Calculated properties

Al2O3 on GaN(0001), Al atom (bonded to 4 O at 1.74 to 1.80 Å; 2.5 Å from the defect's centre; 1.6 Å into the amorphous Al2O3 from the interface at the N face (000-1) of GaN) at an N vacancy (charge +3; 0.9 Å into the GaN from the interface at the N face (000-1) of GaN) in a stack by r²SCAN ΔSCF on HSE06 geometries (remark: atoms' shifts narrowly missed their lab check; one small model of the interface; the glass has partly ordered; the frozen core made Al's shifts 12% off in test molecules) -> Al 2p chemical shift from the average binding energy in the bulk-like region of the amorphous Al2O3 in the absence of the defect 1.48 eV
GaAs(110) with all Ga on-top sites singly occupied by OH and all As on-top sites by H, band of the bend of OH bonded to Ga (mixed with the rock of CH3 bonded to Si; the lower in wavenumber of 2 such; 2 modes per cell) at the reacting site after the step O-H* + SiMe3(NMe2) → O-SiMe3* + HNMe2, cell area 1.4 nm² by r²SCAN+rVV10 (remark: the product may have lower forms) -> intensity-weighted average harmonic wavenumber 835 cm-1
N-doped Pca2₁ Hf0.5Zr0.5O2 with N substituting on 3.12% of the anion sublattice and compensating O vacancies on 1.56% of O sites, epitaxial constraint: polar phase (001), biaxial strain -2%, orientation of lowest energy for this phase, 1 SQS, Hf16Zr16O61N2 by HSE06 on r²SCAN+rVV10 geometries (remark: not checked against measurements) -> HOMO offset relative to the polar Pca2_1 film, with levels aligned at the anions -0.02 eV, conduction band edge relative to that of the polar Pca21 film, with levels aligned at the anions -0.05 eV
rutile SnO2, Os_Sn center, spin magnetic moments of 3 and 2 μB in charge states +1 and 0, respectively by r2SCAN (remark: such barriers missed their lab check, and real ones can be far lower) -> classical activation energy for electron capture at charge +1, from the CC diagram 0.04 eV, Marcus barrier for electron capture in charge state +1 0.04 eV, Eb,p (classical, CC diagram, q = 0 before capture) 0.27 eV, Marcus barrier height for hole trapping at the defect with charge 0 0.27 eV